First-principles data

amorphous In-Ga-Zn-O (In:Ga:Zn = 3:1:2), In atom (with a share of the trapped electrons; neighbours O at 2.12, 2.22 and 2.26 Å; nearest metal Zn at 3.05 Å; 1.47 Å from the defect) at an O vacancy with one H 2.8 Å away (charge -1; as H on metal; the missing O was bonded to 2 In, 1 Ga and 1 Zn; the metals nearest to the vacant site are In at 1.5 Å, In at 2.1 Å, Zn at 2.2 Å, Ga at 2.2 Å and Ga at 3.4 Å) by r2SCAN ΔSCF (remark: not checked against measurements; a learned potential made the glass; metals trap two of the electrons, and in HSE06 such forms are almost never as stable as charge +1; without the cell's charged background, about 0.2 eV higher per unit of positive charge) → In 3d core-level binding energy shift relative to the In average in the defect-free film -0.17 eV
amorphous In-Ga-Zn-O (In:Ga:Zn = 3:1:1), In atom (with a share of the trapped electrons; neighbours O at 2.07, 2.24, 2.25 and 2.36 Å; nearest metal Zn at 2.56 Å; 3.49 Å from the defect) at interstitial H (charge -1; as a hydroxyl; nearest metals Zn at 2.6 Å, In at 2.9 Å, In at 2.9 Å, Ga at 3.0 Å and In at 3.1 Å) by HSE06 ΔSCF on r2SCAN geometries (remark: not checked against measurements; a learned potential made the glass; it may ionize in a larger cell; metals trap two of the electrons, and in HSE06 such forms are almost never as stable as charge +1; without the cell's charged background, about 0.2 eV higher per unit of positive charge) → In 3d core-level binding energy shift relative to the In average in the defect-free film -0.71 eV
non-crystalline In-Ga oxide of metal composition In:Ga = 1:2, In atom (neighbours O at 2.11, 2.17, 2.23, 2.27 and 2.35 Å; H at 1.85 Å; nearest metal Ga at 3.06 Å; 1.85 Å from the defect) at interstitial H (charge -1; as H on metal; nearest metals In at 1.8 Å, In at 2.0 Å, Ga at 2.7 Å, Ga at 2.9 Å and Ga at 3.0 Å) by LAK ΔSCF on r2SCAN geometries (remark: not checked against measurements; a learned potential made the glass; usually not the lowest form at this charge; without the cell's charged background, about 0.2 eV higher per unit of positive charge) → In 3d core-level binding energy shift relative to the In average in the defect-free film -0.33 eV
non-crystalline In-Zn oxide of metal composition In:Zn = 2:1, In atom (neighbours O at 2.06, 2.09, 2.11, 2.20, 2.35 and 2.35 Å; nearest metal In at 2.99 Å; 2.77 Å from the defect) at interstitial H (charge +1; as a hydroxyl; nearest metals Zn at 2.4 Å, In at 2.8 Å, In at 2.8 Å, In at 2.9 Å and In at 3.2 Å) by r2SCAN ΔSCF (remark: not checked against measurements; a learned potential made the glass; without the cell's charged background, about 0.2 eV higher per unit of positive charge) → In 3d core-level binding energy shift relative to the In average in the defect-free film 0.13 eV
non-crystalline In-Ga oxide of metal composition In:Ga = 2:1, In atom (neighbours O at 2.08, 2.10, 2.13, 2.19, 2.35 and 2.36 Å; nearest metal Ga at 3.16 Å), quenched structure 4, no defects by LAK ΔSCF on r2SCAN geometries (remark: not checked against measurements; a learned potential made the glass) → In 3d core-level binding energy shift relative to the In average in the defect-free film -0.24 eV
InGaZnO4 (amorphous, low density, 5.24 g/cm³), In atom (neighbours O at 2.13, 2.15, 2.16 and 2.32 Å; H at 1.75 Å; nearest metal Ga at 3.00 Å; 1.75 Å from the defect) at an O vacancy holding one H (charge -1; as H on metal; the missing O was bonded to 1 In, 1 Ga and 1 Zn; nearest metals Ga at 1.5 Å, Zn at 1.7 Å, In at 2.3 Å, Zn at 3.0 Å and Zn at 3.3 Å) by r2SCAN ΔSCF (remark: not checked against measurements; a learned potential made the glass; it may ionize in a larger cell; metals trap two of the electrons, and in HSE06 such forms are almost never as stable as charge +1; without the cell's charged background, about 0.2 eV higher per unit of positive charge) → In 3d core-level binding energy shift relative to the In average in the defect-free film -0.48 eV
non-crystalline In-Zn oxide of metal composition In:Zn = 1:3, In atom (with a share of the trapped electrons; neighbours O at 2.19, 2.21, 2.24 and 2.36 Å; H at 2.32 Å; nearest metal In at 2.88 Å; 2.06 Å from the defect) at an O vacancy holding one H (charge -1; as H on metal; the missing O was bonded to 2 In and 1 Zn; nearest metals Zn at 1.9 Å, In at 2.1 Å, In at 2.2 Å, Zn at 2.6 Å and Zn at 2.9 Å) by HSE06 ΔSCF on r2SCAN geometries (remark: not checked against measurements; a learned potential made the glass; it may ionize in a larger cell; metals trap two of the electrons, and in HSE06 such forms are almost never as stable as charge +1; without the cell's charged background, about 0.2 eV higher per unit of positive charge) → In 3d core-level binding energy shift relative to the In average in the defect-free film -0.32 eV